DFT results

- gas-phase reaction Sr(NEt2)2 → Sr(NHEt)(NEt2) + C2H4: PBE0-D3(BJ) (remark: not checked against measurements) heat of reaction at 298 K (ΔH, negative if exothermic) 99.1 kJ/mol, entropy of reaction, ΔS_rxn (T = 298 K, P = 1 bar) 155 J/(mol K)
- interstitially dissolved B at the Σ3 (111)[1-10] symmetric tilt grain boundary in CsCl-type NiAl, solute coverage of 3.52 nm⁻²: LAK + Landauer transport (remark: the same calculation in r2SCAN missed its lab check on pure metals' clean boundaries; may not be converged) solute-induced increase in specific grain boundary resistance 0.173 fΩ m², specific resistance 0.890 fΩ m², average probability of electron reflection 49.0 %, G/A (Landauer) 0.5501 ×10¹⁵ S/m²